DFT results

Calculations on Cu12Nb3AsTe16 (I-43m) with HSEsol yield a formation energy from the elements of -0.28 eV/atom.

With r2SCAN meta-GGA, we obtain for rubidium scandium vanadium oxide (Rb3ScV2O8) (P-3m1) a formation energy from the elements of -2.77 eV/atom.

Calculations on hafnium nickel germanide (Hf3Ni4Ge4) (Immm) with r2SCAN meta-GGA yield a formation energy from the elements of -0.69 eV/atom.

With HSEsol, we obtain for silver copper indium telluride (AgCu7In8Te16) (I-4) a formation energy from the elements of -0.40 eV/atom.

With r2SCAN meta-GGA, we obtain for Pt3Sn2Sb (Cmcm) a formation energy from the elements of -0.55 eV/atom.

Calculations on Ba3Lu2O6 (I4/mmm) with HSE06 hybrid DFT yield a formation energy from the elements of -3.06 eV/atom.

Calculations on intermetallic MgNiIr (Imma) with r2SCAN meta-GGA yield a formation energy from the elements of -0.27 eV/atom.

Calculations on intermetallic TiZn4 (I4/m) (non-spin-polarized) with r2SCAN+rVV10 yield a formation energy from the elements of -0.03 eV/atom.

With r2SCAN+rVV10, we obtain for tungsten molybdenum oxide (W11MoO36) (Pmmm) a formation energy from the elements of -2.25 eV/atom.

With r2SCAN meta-GGA, we obtain for copper titanium vanadium oxide (CuTi4V7O28) (P1) a formation energy from the elements of -2.47 eV/atom.

With HSE06 hybrid DFT, we obtain for Ag2Nb4O11 (Cc) a formation energy from the elements of -2.28 eV/atom.

With HSE06 hybrid DFT, we obtain for lanthanum copper cobalt oxide (La7Cu16CoO32) (P1) a formation energy from the elements of -1.53 eV/atom.

With r2SCAN meta-GGA, we obtain for SrC2O2N2 (R3c) a formation energy from the elements of -1.37 eV/atom.

Calculations on CaMg14FeSi8O32 (P-1) with r2SCAN+U yield a formation energy from the elements of -3.10 eV/atom.

Calculations on intermetallic La2NiBi (Pnma) with r2SCAN meta-GGA yield a formation energy from the elements of -0.79 eV/atom.

Calculations on intermetallic Sc2NiAl8 (P4/mmm) with r2SCAN meta-GGA yield a formation energy from the elements of -0.50 eV/atom.